{"compound": "H atom transfer from adsorbed CH2CH to the Al-terminated θ-CuAl2(001) surface, leaving CH2C*", "method": "RPBE//rev-vdW-DF2", "remark": "not checked against measurements", "energy change of the surface reaction, each species adsorbed on its own [eV]": 0.86}
{"compound": "amorphous Si3N4 with surface densities of 4.3 NH2 and 4.3 NH per nm²", "system": "reaction [C5H7O2]* + Hf(NO3)4 → NO3* + [C5H7O2]Hf(NO3)3 at a full inhibitor layer of acetylacetone (enol) (bound by Hacac + NH2* → C5H7O2* + NH3; 3.4 per nm²), 1.16 nm² periodic slab model", "method": "ωB97M-V//r2SCAN+rVV10", "remark": "not checked against measurements; a higher saddle may lie on the way; from a constrained structure, not a true saddle; its edge-sharing tetrahedra may be unusually reactive; one patch of a glass that a learned potential made; the slab has a lower form", "transition-state energy relative to the separated reactants [eV]": 2.71, "E_TS − E_IS, with the adsorbed state as initial state (IS) [eV]": 4.32}
{"compound": "gas-phase dissociative ionization e⁻ + Ga(dmae) → Ga⁺ + dmae + 2 e⁻", "system": "dmae: 2-dimethylaminoethoxo", "method": "PBE0-D3(BJ)//ωB97X-D3(BJ)", "remark": "not checked against measurements", "thermodynamic threshold (T = 0 K) [eV]": 10.24}
{"compound": "Si-Si bond-breaking attack of OH⁻(aq) on the Si(SiH3)2F-SiH3 cluster model of silicon", "system": "3 additional explicit water molecules, 1 M etchant, associative mechanism", "method": "ωB97M-V/SMD//B3LYP-D4", "remark": "this method missed its lab check; the change with temperature is unreliable; rough, as its top isn't a saddle", "Gibbs free energy barrier at 80 °C (largest rise from the reactants or any preceding minimum) [kJ mol⁻¹]": 26.5, "log10 k (Eyring, per bond, k in s⁻¹, 80 °C, 1 M etchant)": 8.9}
{"compound": "monoclinic HfO2", "system": "hydrogen hopping between interstitial positions, path: the lowest for long-range travel within one plane, charge +1", "method": "r2SCAN", "remark": "a rival form or path lies close; not checked against measurements", "migration barrier at a hydrostatic volumetric strain of -1.5% [eV]": 0.551, "migration barrier at a hydrostatic volumetric strain of +1.5% [eV]": 0.508, "activation energy for migration under -2% biaxial strain in the (001) plane [eV]": 0.524, "activation energy for migration under +2% biaxial strain in the (001) plane [eV]": 0.516, "migration energy at -1% strain under uniaxial stress along [100] [eV]": 0.524, "migration energy at +1% strain under uniaxial stress along [100] [eV]": 0.533}
{"compound": "SiMe3(NMe2) adsorbed on bare β-Mo2N(001)", "system": "not dissociated, surface concentration 0.69E14 cm-2", "method": "r2SCAN+rVV10", "remark": "the surface is metastable, as it has a lower form", "net charge of the adsorbed species by Bader partitioning [e]": -0.07, "work function change upon adsorption [eV]": -0.88}
{"compound": "fluorite CaF2", "system": "phosphorus-for-calcium substitution", "method": "r2SCAN with HSE06 band edges", "remark": "such peaks were too low in GaN", "luminescence peak if a centre of charge 0 captures a hole radiatively [eV]": 2.95}
{"compound": "wurtzite AlN co-doped with Mg (25% of cation sites) and Ta (12.5% of cation sites)", "system": "(0001) monodomain film, in-plane biaxial strain +2%, a single quasi-random Al30Mg12Ta6N48 configuration", "method": "LDA", "remark": "not checked against measurements", "piezoelectric constant e33 [C/m²]": 3.22, "piezoelectric constant e31 [C/m²]": -0.57, "piezoelectric constant e15 [C/m²]": -0.17, "clamped-film piezoelectric coefficient e31,f [C/m²]": -3.23}